dissociation of gaseous Ga(OH)<sub>2</sub> into Ga(OH) and OH
functional: r²SCAN-D4//ωB97X-D3(BJ)
remark: not checked against measurements
bond dissociation energy at 0 K: 2.28 eV

CsCl-type NiAl(110) / about 5 Å of melt-quenched TaN / CsCl-type NiAl(110) junction, lowest-E of 3 small models, layers in order from the bottom up, parallel close-packed rows
functional: RPBE
remark: the same calculation in r2SCAN missed its lab check; a learned potential made the glass; the film has reacted with the leads
rigid work of separation (at the weakest rigid cut): 2.25 J/m²
relaxed work of separation (at the weakest rigid cut): 1.50 J/m²
rigid work of separation (between the lower NiAl and the TaN): 2.25 J/m²
rigid work of separation (between the TaN and the upper NiAl): 2.68 J/m²

sphalerite zinc telluride, Ru<sub>i</sub>
functional: r²SCAN+rVV10 with HSE06 band edges
remark: a lower state may be missing; such peaks were too low in GaN
emission peak if radiative (electron capture at charge +1): 1.26 eV

bare NiAl(110) slab, MoCl5 adsorbed on a full inhibitor layer of aniline (bound by aniline → C6H6N* + ½ H2; 4.3 per nm²), in-plane cell area 0.92 nm²
functional: r²SCAN+rVV10
remark: not checked against measurements; the adsorbed precursor is ionized, so this holds only at about one per cell
molecular adsorption energy (negative if bound): -1.05 eV